Simulation summary

[r2SCAN molecular dynamics] clean Si(100) (p(2×2), buckled dimers), one impact of a neutral 50 eV Ar atom, incident along the normal, on a line that passes 1.79 Å from Si at the top and 0.84 Å from Si 1.4 Å below the top, slab at 0 K, depths below the host's highest atom, negative above it (remark: one trajectory, not a mean): projectile nearest-neighbour distance after 27.3 fs = 1.51 Å, projectile nearest-neighbour distance after 74.9 fs = 2.35 Å, projectile nearest-neighbour distance after 207 fs = 2.85 Å, projectile nearest-neighbour distance after 279 fs = 2.83 Å, projectile nearest-neighbour distance after 357 fs = 4.09 Å
[r2SCAN molecular dynamics] graphite(0001) surface, one impact of a neutral 42 eV Ar atom, incident along the normal, aimed at a point 0.1 Å from the highest C atom, on a line that passes 0.10 Å from C at the top and 1.36 Å from C at the top, slab at 0 K, depths below the host's highest atom, negative above it (remark: one trajectory, not a mean): projectile nearest-neighbour distance after 0.9 fs = 3.42 Å, projectile nearest-neighbour distance after 5.5 fs = 2.77 Å, projectile nearest-neighbour distance after 10.1 fs = 2.14 Å, projectile nearest-neighbour distance after 15 fs = 1.57 Å, projectile nearest-neighbour distance after 19.8 fs = 1.31 Å, projectile nearest-neighbour distance after 22.3 fs = 1.40 Å
[r2SCAN molecular dynamics] bare W(100), one impact of a neutral 25 eV He atom, incident along the normal, on a line that passes 0.46 Å from W at the top and 1.80 Å from W 1.5 Å below the top, slab at 0 K, depths below the host's highest atom, negative above it (remark: one trajectory, not a mean): projectile nearest-neighbour distance after 0.4 fs = 3.50 Å, projectile nearest-neighbour distance after 2.2 fs = 2.86 Å, projectile nearest-neighbour distance after 4.1 fs = 2.22 Å, projectile nearest-neighbour distance after 6 fs = 1.59 Å, projectile nearest-neighbour distance after 8.5 fs = 1.02 Å, projectile nearest-neighbour distance after 11 fs = 1.55 Å
[r2SCAN molecular dynamics] Pt(111) without adsorbates, one impact of a neutral 14.3 eV Xe atom, incident at 45° from the normal, on a line that passes 0.44 Å from Pt at the top and 1.89 Å from Pt at the top, slab at 0 K, depths below the host's highest atom, negative above it (remark: one trajectory, not a mean): projectile nearest-neighbour distance after 91.1 fs = 1.98 Å, projectile nearest-neighbour distance after 95.2 fs = 1.96 Å, projectile nearest-neighbour distance after 142.1 fs = 3.32 Å, projectile nearest-neighbour distance after 165.1 fs = 3.54 Å, projectile nearest-neighbour distance after 188 fs = 3.77 Å, projectile nearest-neighbour distance after 233.9 fs = 4.47 Å